aqueous-phase [ReO₃(O₂)]−, roughly trigonal bipyramidal, singlet, ligand bound by 2 O; ligand, in any protonation state: peroxide / ωB97M-V/SMD//B3LYP-D4 with no outer waters / IAO partial charge of Re 2.23 e / net charge on the O₂ ligand from IAO population analysis -1.01 e / IAO atomic charge averaged over the oxo O atoms -0.74 e